Calculated properties

crystal, space group, system, theory, remark, min. optical phonon freq. at Γ (imag. as negative) [cm^-1]
Ga4Al3As7, R3m, -, GFN1-xTB (tight binding), -, 28.48
wurtzite CuCl, P6_3mc, biaxially strained by -1% in the (0001) plane, GFN1-xTB (tight binding), -, 50.99
Al3PAs2, Imm2, -, LDA, -, 96.25
scheelite LaNbO4, -, biaxially strained by +1.5% in the (001) plane, PET-MAD-S 1.6+D3(BJ) (machine-learned potential), -, 87.82
AgAuSe, Cmcm, -, optB88-vdW, doubtful: it relaxed to a cell whose proportions differ from the given one's by over 8%, 35.76
In2PAs, P-4m2, biaxially strained by +1.5% in the (001) plane, GFN1-xTB (tight binding), -, 36.76
SiGe7, P-43m, -0.8% biaxial strain in the (111) plane, LDA, -, 76.20
RuPtAgAl, F-43m, -, PET-OMat-S (machine-learned potential), -, 126.3
rutile SnO2, P42/mnm, -, PBEsol, -, 102.9
RhNiAl2, P4/mmm, at p = 4.5 GPa, PBE, -, 153.7
AgAuCuIn, P3m1, -, PET-MAD-S 1.6 (machine-learned potential), -, 49.97
L12 Au3Ni, Pm-3m, at p = 8 GPa, PBEsol, -, 102.0
K2SbNbO6, P4/mmm, -, PBE, -, -233.9
SnSi3O8, P3, -, SevenNet-0+D3(BJ) (machine-learned potential), -, -55.70
Fe2Co3Au3, Pmmm, -, EAM (force field), -, 79.40
delta1-MoN, -, -, PBE, -, 479.6
L12 Ni3Fe, -, at p = 2.5 GPa, PBEsol, -, 213.9
hcp Cu, P6_3/mmc, "(11-20) plane strained biaxially by +3%, remaining dimensions unchanged", MEAM (force field), -, 93.47
Tc2Al, I4/mmm, uniaxial strain ∥ [001]: -0.75%, PET-OMAD-S (machine-learned potential), -, 263.4
C, -, "sheet, isotropic in-plane strain of +3.2%", GFN1-xTB (tight binding), -, 793.8
W2MoSi6, C2/m, -0.5% biaxial strain in the (010) plane, r2SCAN, -, 133.0
BaS, P6_3/mmc, uniaxial strain ∥ [1-100]: +1.6%, PET-OMat-S (machine-learned potential), -, 41.75
Mg5LaY4, P4/mmm, -, PET-OMAD-S (machine-learned potential), -, 51.11
ScAlN2, R3m, -, PET-OMat-S (machine-learned potential), -, 170.4